Calculated properties

Compound	Space group	Case	Theory	Remark	Result
[In(H$_{2}$O)$_{6}$]³⁺(aq) + CH$_{3}$S⁻(aq) ⇌ [In(CH$_{3}$S)(H$_{2}$O)$_{5}$]²⁺(aq) + H$_{2}$O	-	ligand, in any protonation state: methanethiolate	ωB97M-V/SMD//B3LYP-D4 with 12 explicit outer waters	this method missed its lab check; the method's mean absolute error on like measurements is 1.8 log units; a structure keeps a stray imaginary mode	base-10 logarithm of the binding constant K at 25 °C 11.4; standard reaction Gibbs energy at 25 °C -65.2 kJ mol⁻¹
Li2AgSn	F-43m	-	HSE	not checked against measurements	ballistic conductance per unit area across the (001) plane 0.612 ×10¹⁵ S/m²; ballistic conductance per unit area across the (110) plane 0.611 ×10¹⁵ S/m²; ballistic conductance per unit area across the (111) plane 0.626 ×10¹⁵ S/m²; ballistic conductance per area, mean over all planes 0.617 ×10¹⁵ S/m²
copper dialuminide (CuAl$_{2}$)	#140	C-N interstitial pair, structure: θ phase, supercell: 96 sites, pair distance: 3.47 Å, shared host neighbors: 1, Al neighbors: 5 for C, 4 for N	r²SCAN	-	relaxation volume difference ΔΩ$_{rel}$ (pair minus sum of isolated defects) -0.6 Å3; largest displacement among the host lattice atoms 0.48 Å; closest C-Al contact 1.93 Å; closest N-Al contact 1.89 Å
the aqueous reaction H2O + H16O2Si10 (SMILES O[Si]1(O)[SiH]2[SiH2][SiH]3[SiH2][SiH]([SiH2]2)[SiH2][SiH]1[SiH2]3) → H18O3Si10 (SMILES O[Si](O)(O)[SiH]1[SiH2][SiH]2[SiH2][SiH2][SiH2][SiH]([SiH2]2)[SiH2]1)	-	undissociated molecules at 1 mol/L in pure water, no explicit solvent	PBE0-D3(BJ)/SMD//B3LYP-D4	checked against only a few measurements	free energy of reaction ΔG$_{r}$ (T = 25 °C) -58.4 kJ mol⁻¹
perovskite NaNbO3	-	stress-free, space group R3c, pseudocubic axes a ≤ b ≤ c	GGA-PBEsol	the same calculation in PBEsol on the r2SCAN+rVV10 structure missed its lab check; functionals give different space groups	ε$_{∞}$,aa 5.39; ion-clamped dielectric constant along b 5.40; high-frequency dielectric constant along c 5.40
dimer-reconstructed clean (100) surface of silicon, p(2×2) with buckled dimers	-	etch step CCl4(g) → CCl (on 3 Si) + 3 Cl (each on 1 Si), with the surface's Si-Si parted (CCl4 breaking its C-Cl bond), lateral cell area of 1.18 nm²	rev-vdW-DF2//r²SCAN+rVV10	not checked against measurements	reaction energy relative to the separated reactants -5.68 eV
a-InGaZnO (In:Ga:Zn = 5:1:6)	-	O atom (bonded to 1 In, 1 Ga and 1 Zn; 2.60 Å from the defect) at an O vacancy holding one H (charge +1; as H on metal; the missing O was bonded to 1 In, 1 Ga and 1 Zn; nearest metals Ga at 1.8 Å, In at 2.0 Å, Zn at 2.8 Å, In at 3.4 Å and Zn at 3.7 Å)	HSE06 on r²SCAN geometries	such values missed their lab check; a learned potential made the glass	nuclear quadrupole coupling constant C_Q of ¹⁷O 5.18 MHz
a-InGaZnO (In:Ga:Zn = 2:1:2)	-	O atom (bonded to 2 In, 1 Ga and 1 Zn; 2.38 Å from the defect) at an O vacancy holding one H (charge +1; as H on metal; the missing O was bonded to 1 In, 1 Ga and 1 Zn; nearest metals Ga at 1.6 Å, Zn at 2.0 Å, In at 2.4 Å, Zn at 3.5 Å and Zn at 3.7 Å)	r²SCAN	not checked against measurements; a learned potential made the glass; without the cell's charged background, about 0.2 eV higher per unit of positive charge; with the core hole its sign may differ	initial-state ΔBE(O 1s) vs. the O mean in the defect-free film 0.65 eV; ΔE$_{B}$(O 1s, initial state) with respect to the same site in the defect-free cell 0.51 eV
amorphous WO$_{3}$ with 4.1 OH/nm² (model of the native oxide on W)	-	reaction O-H* + MoO2Cl2 → O-MoO2Cl* + HCl at a full inhibitor layer of (dimethylamino)trimethylsilane (bound by SiMe3(NMe2) + H* → SiC3H9* + C2H7N; 2.7 per nm²), 1.46 nm² supercell, gas pressure 10 Pa	transition-state theory on ωB97M-V//r²SCAN+rVV10	not checked against measurements; from a constrained structure, not a true saddle; one patch of a glass that a learned potential made; the products lie above the transition state; with estimated vibrations	log10 of the net rate per site in s⁻¹ at 250 °C, ignoring competing reactions -9.9; log10 of the net rate per site in s⁻¹ at 400 °C, ignoring competing reactions -7.6; log10 of the net rate per site in s⁻¹ at 550 °C, ignoring competing reactions -6.3
SiHOC(CH$_{3}$)(CHC(CH$_{3}$)(O))* → SiOC(CH$_{3}$)(CHC(CH$_{3}$)(O))* + H* on Co(0001)	-	-	harmonic transition-state theory on RPBE//rev-vdW-DF2	-	log10 of the forward rate constant in s⁻¹ at 200 °C 7.1; log10 of the forward rate constant in s⁻¹ at 300 °C 8.2; log10 of the forward rate constant in s⁻¹ at 400 °C 8.9; base-10 logarithm of the per-site reverse rate constant in s⁻¹ at 300 °C and unit coverages 6.0
neutral Al atom interacting with a neutral Ba atom in vacuum	-	lowest state found, E(AB) − E(A) − E(B)	scalar-relativistic CCSD(T)	not checked against measurements	interaction energy ΔE$_{int}$ at 1.4 Å 36.72 eV; interaction energy ΔE$_{int}$ at 1.5 Å 25.89 eV; interaction energy ΔE$_{int}$ at 1.6 Å 18.26 eV; interaction energy ΔE$_{int}$ at 1.8 Å 9.202 eV; interaction energy ΔE$_{int}$ at 2 Å 4.699 eV; interaction energy ΔE$_{int}$ at 2.2 Å 2.392 eV
amorphous HfO2 with 6.7 OH per nm²	-	trichloro(cyclopentadienyl)hafnium adsorbed on a full inhibitor layer of (dimethylamino)trimethylsilane (bound by SiMe3(NMe2) + H* → SiC3H9* + C2H7N; 2.5 per nm²), 1.19 nm² cell	ωB97M-V//r²SCAN+rVV10	not checked against measurements; one patch of a glass that a learned potential made	molecular E$_{ads}$, negative for exothermic adsorption -0.88 eV